With LAK on r²SCAN geometries, we obtain for an O atom (bonded to 3 In and 1 Ga; 3.40 Å from the defect) at an O vacancy holding one H (charge -1; as H on metal; the missing O was bonded to 3 In; nearest metals In at 1.9 Å, In at 1.9 Å, In at 2.0 Å, Zn at 2.9 Å and Ga at 3.5 Å) in a-InGaZnO4 model prepared by cooling at 3 K/ps (remark: such values missed their lab check; a learned potential made the glass; metals trap two of the electrons, and in HSE06 such forms are almost never as stable as charge +1; includes a lasting rearrangement of the glass) a NQCC C_Q for ¹⁷O of -2.36 MHz.
With r2SCAN, we obtain for an O atom (bonded to 2 In and 1 Zn at 1.93 to 2.12 Å) in amorphous mixed oxide of indium, gallium and zinc in the atomic proportions 1:3:2 (melt-quench model no. 3, without defects) (remark: such values missed their lab check; a learned potential made the glass) a NQCC C_Q for ¹⁷O of 4.90 MHz and a quadrupolar asymmetry parameter ηQ of 0.03.